First-principles data

Ag2HfSiO5 (P21/c) by DFT-r2SCAN => computed smallest direct band-gap energy E_g,dir 1.84 eV